First-principles data

Compound & Space group & Case & Theory & Result \\
\hline
Ti$_6$BP$_2$ & P$\bar{6}$2m & - & DFT (r2SCAN) & formation enthalpy -1.02 eV/atom \\
VMo$_2$S$_4$ & C2/m & - & DFT (r2SCAN) & elastic constant C$_{11}$ 171 GPa; elastic constant C$_{12}$ 44.9 GPa; elastic constant C$_{13}$ 57.6 GPa; elastic constant C$_{22}$ 172 GPa; elastic constant C$_{23}$ 60.4 GPa; elastic constant C$_{33}$ 226 GPa \\
Mg$_6$PdIn & P4/mmm & - & DFT (r2SCAN) & average net Bader charge per Mg atom 1.29 e; average net Bader charge per Pd atom -4.81 e; average net Bader charge per In atom -2.91 e \\
Ba6Bi2SbI3 & C2/m & 121Sb Mössbauer spectrum & r2SCAN+rVV10 & isomer shift at Sb nuclei (InSb standard) 1.16 mm/s; quadrupolar coupling constant at the Sb nucleus -2.14 mm/s; main component V$_{zz}$ of the EFG tensor at Sb 4.87 ×10²¹ V/m²; (V$_{xx}$ − V$_{yy}$)/V$_{zz}$ at the Sb site 0.00 \\
SrAlF$_6$ & R$\bar{3}$m & - & DFT (r2SCAN) & local magnetic moment on F 0.16 μ_B \\
Sr$_3$Au$_6$Sn$_2$Si & P$\bar{3}$m1 & - & DFT (r2SCAN) & N(E$_F$) including spin-orbit coupling 0.36 per eV per atom \\
BaYAgTe$_2$Se & Cmcm & - & hybrid DFT (HSE06) & calculated smallest valence-to-conduction band separation at the same k-point 2.00 eV; calculated fundamental gap including spin–orbit effects 1.31 eV; calculated minimum direct band gap with spin-orbit coupling 1.84 eV \\
LaCoSn$_3$ & I4mm & - & DFT (r2SCAN) & average Bader volume per La atom 24.0 Å3; average Bader volume per Co atom 16.4 Å3; average Bader volume per Sn atom 26.1 Å3 \\
BiScO$_3$ & Pcca & - & DFT (r2SCAN) & O 2p orbital occupancy per atom 5.0; centroid of the occupied O 2p PDOS (E$_{VBM}$ = 0) -2.33 eV \\
MoRh$_5$Ga$_4$ & P4/mmm & - & DFT (r2SCAN) & density of states at the Fermi level 0.43 per eV per atom \\
Sc$_3$PtAg$_2$ & Cmmm & - & DFT (r2SCAN) & average net Bader charge per Sc atom 1.60 e; average net Bader charge per Pt atom -2.13 e; average net Bader charge per Ag atom -1.33 e \\
MgAu6Zn5 & Cmmm & - & DFT (r2SCAN) & maximum ρλ over the transport axes 10.6 ×10⁻¹⁶ Ω m² \\
AgNiTe & F$\bar{4}$3m & - & DFT (r2SCAN) & average volume per atom 18.9 Å^3/atom \\
Ba$_2$CaPt$_2$ & P4/mbm & - & DFT (r2SCAN) & absorptive part ε$_2$ of the interband dielectric function averaged from 800 to 2500 nm 20 \\
ZnAl2Se4 & Pm & - & r2SCAN+rVV10 & b-axis hole mass m$_h$,b 0.35 m₀; hole effective mass at 4° from the a axis 4.2 m₀; effective hole mass along a direction tilted 4° from the normal to the a–b plane 8.2 m₀ \\
CeGaSn2Cl8 & P-1 & - & r2SCAN+U & μ$_{0M}$ 0.031 T \\